SCAN+rVV10 gives Ca-site Hf (Hf_{Ca}) in CaScSe2 (P4/mmm, No. 123) (on 1 of 8 sublattice sites) (remark: doubtful: it includes the strain energy of another functional's geometry) a ΔE_sub of 2.6 eV.

DFT-r2SCAN predicts that the (110) surface of CaMgYZn (P4mm) (10.1 Å film) has a D(E) averaged from about 0.2 eV below to about 0.2 eV above EF of 0.742 states/eV per atom.

optB88-vdW predicts that a neutral vacancy on the La sublattice (V_{La}) in La2ScPt3Si4 (P-4m2, No. 115) (30-atom simulation cell, with respect to the elemental phases) (remark: doubtful: it includes the strain energy of another functional's geometry) has a defect formation enthalpy ΔHf of 4.7 eV.

HISS predicts that neutral antisite Bi on the S sublattice (Bi_{S}) in a sheet of Bi2S2Se (periodic cell with 35 atoms) (remark: doubtful) has an ionisation energy of 6.7 eV.

BEEF-vdW gives a (110)-oriented surface of Rh3Cu7 (C2/m, No. 12) (10.5-Å-thick slab) a D(E) averaged from about 0.2 eV below to about 0.2 eV above EF of 1.007 states/eV per atom.

DFT-r2SCAN gives Ga2AlAsP2 (C2221) a highest phonon frequency at q = 0 for the cell used in the calculation of 438.3 cm^-1 and a formation energy referenced to the I-4m2 phases of Ga2AlP3 and Ga2AlAs3 of 7.516 meV per atom.

DFT-PBEsol predicts that a (100)-oriented surface of LaFeIrSi2 (I-4m2, No. 119) (6.1-Å-thick slab) (remark: doubtful) has a vacuum work function of 3.9 eV.

MACE-MPA-0 (machine-learned potential) predicts that a (110)-oriented surface of ZrNbMn2 (P4/mmm, No. 123) (6.5-Å-thick slab) has an E_surf of 1.8 J m-2.